First-principles data

formula & space group & case & method & remark & result \\
\hline
Ir2Cd3 & P-3m1 & on the lattice of Ir2In3 & DFT-PBEsol & - & lowest optical phonon at the zone centre (negative if imaginary) 76.74 cm⁻¹ \\
Zn3CdSe2Te2 & R3m & - & hybrid DFT (HSE06) & - & electron effective mass 0.12 electron masses \\
magnesium zinc tin oxide Mg3ZnSn2O8 & R-3m & - & PET-OMAD-S (machine-learned potential) & without LO-TO splitting & highest zone-center phonon 687 cm⁻¹ \\
CdPb4S3Se2 & R3m & - & AM05 & - & formation energy -0.5 eV per atom \\
Y2RhAgAl4 intermetallic & Amm2 & - & PET-OMAD-S (machine-learned potential) & - & shear modulus (Hill average) 44.71 GPa; Young's modulus (Hill average) 114.8 GPa; Poisson's ratio (Hill average) 0.284; longitudinal speed of sound in a polycrystal 5.184 km/s; transverse speed of sound in a polycrystal 2.848 km/s; elastic Debye temperature 356.1 K \\
VInO4-V & - & +1.5% biaxial strain in the (001) plane & hybrid DFT (HSE06) & - & calculated band gap 3.0 eV \\
Mn3Co intermetallic & Pm-3m & - & DFT-PBEsol & doubtful; without LO-TO splitting & highest zone-center phonon 225 cm⁻¹ \\
ZnMgGeS4 & I-4 & +1.2% uniaxial strain along [110] & DFT-PBEsol & - & static dielectric constant 9 \\